{"formula": "Pa2KS5", "sg": "Immm", "xc": "r2SCAN+rVV10", "sizes of spin moments (with spin-orbit coupling, Pa) [μB]": 0.40, "net spin moment (with spin-orbit coupling) [μB per formula unit]": 0.91}
{"formula": "LiAc2PdO6", "sg": "P21/c", "xc": "DFT (r2SCAN)", "sizes of spin moments (with spin-orbit coupling, Pd) [μB]": 0.27, "net spin moment (with spin-orbit coupling) [μB per formula unit]": 0.95}
{"formula": "AuPdAg2Cl8", "sg": "P-1", "xc": "r2SCAN+rVV10", "sizes of spin moments (with spin-orbit coupling, Ag) [μB]": 0.16, "net spin moment (with spin-orbit coupling) [μB per formula unit]": 0.96}
{"formula": "FeCuTeO6", "sg": "P4_2nm", "xc": "r2SCAN+U", "sizes of spin moments (with spin-orbit coupling, Cu) [μB]": 0.99, "sizes of spin moments (with spin-orbit coupling, Fe) [μB]": 3.94, "net spin moment (with spin-orbit coupling) [μB per formula unit]": 3.00}